According to rev-vdW-DF2, the step CH3CH2I* → C2H5* + I* on hfac-precovered Ir(111) (1.9 hfac/nm²) (1.61 nm² cell, hfac: hexafluoroacetylacetonate) (remark: further bonds break past the saddle) has a stretched C-I bond length in the TS geometry (bond breaking) of 2.74 angstrom, a TS imaginary mode frequency with a frozen slab (absolute value) of 128 cm-1, a net Bader charge of the adsorbate at the transition state of 0.40 e and a ΔZPE‡ (forward) of -0.14 eV.